Calculations on C2/c Cu6Sn5(100) on P-4m2 InGaP2(100) [zincblende (110)] with r2SCAN+rVV10 yield a shortest interatomic distance across the interface of 2.25 Å and a dipole-induced potential shift at the interface of -0.04 eV.
With r2SCAN+rVV10, we obtain for cubic LaAlO₃(110)/cubic SiC₂N₄(110) a shortest interatomic distance across the interface of 1.61 Å and a dipole-induced potential shift at the interface of 0.07 eV.
With r2SCAN+rVV10, we obtain for hexagonal V₂AlC(0001)/cubic Dy₂O₃(110) a shortest interatomic distance across the interface of 1.92 Å and a dipole-induced potential shift at the interface of 3.18 eV.
With r2SCAN+rVV10, we obtain for cubic CoSi(100)/orthorhombic BaTiO₃(100) a shortest interatomic distance across the interface of 1.70 Å and a dipole-induced potential shift at the interface of 0.34 eV.
With r2SCAN+rVV10, we obtain for I4/mcm Pt3Ge(101) on R-3m YOF(0001) a shortest interatomic distance across the interface of 2.14 Å and a dipole-induced potential shift at the interface of 0.79 eV.
With r2SCAN+rVV10, we obtain for rhombohedral Ti₂O₃(01-12)/tetragonal Si₃Ge(112) [diamond structure (110)] a shortest interatomic distance across the interface of 1.75 Å and a dipole-induced potential shift at the interface of -1.82 eV.
Calculations on P42/mnm CrO2(110) on F-43m BP(110) with r2SCAN+rVV10 yield a shortest interatomic distance across the interface of 1.44 Å and a dipole-induced potential shift at the interface of 0.96 eV.
Calculations on Pm-3m HoMg(111) on Fd-3m Ge(111) with r2SCAN+rVV10 yield a shortest interatomic distance across the interface of 2.66 Å and a dipole-induced potential shift at the interface of -1.91 eV.
Calculations on tetragonal ZrAl₃(001)/spinel Co₃O₄(100) with r2SCAN+rVV10 yield a shortest interatomic distance across the interface of 1.85 Å and a dipole-induced potential shift at the interface of -1.21 eV.
With r2SCAN+rVV10, we obtain for fcc Au(110)/sillenite Bi₁₂SiO₂₀(110) a shortest interatomic distance across the interface of 2.28 Å and a dipole-induced potential shift at the interface of 1.24 eV.
Calculations on hexagonal Ti₂InN(0001)/pyroxene-type BiGaO₃(001) with r2SCAN+rVV10 yield a shortest interatomic distance across the interface of 1.95 Å and a dipole-induced potential shift at the interface of -0.06 eV.
With r2SCAN+rVV10, we obtain for cubic TaN(100)/trigonal HfS₂(0001) a shortest interatomic distance across the interface of 2.60 Å and a dipole-induced potential shift at the interface of -2.03 eV.
Calculations on orthorhombic ZrGe₂(010)/tetragonal HfO₂(100) with r2SCAN+rVV10 yield a shortest interatomic distance across the interface of 2.08 Å and a dipole-induced potential shift at the interface of 1.18 eV.
With r2SCAN+rVV10, we obtain for rhombohedral LaAlO₃(01-12)/tetragonal SrO₂(001) a shortest interatomic distance across the interface of 2.36 Å.
Calculations on P6/mmm ThNi2(10-10) on Pnma LaInO3(100) with r2SCAN+rVV10 yield a shortest interatomic distance across the interface of 1.89 Å and a dipole-induced potential shift at the interface of 0.27 eV.
With r2SCAN+rVV10, we obtain for α2-Ti₃Al(0001)/spinel ZnRh₂O₄(111) a shortest interatomic distance across the interface of 1.89 Å and a dipole-induced potential shift at the interface of 1.00 eV.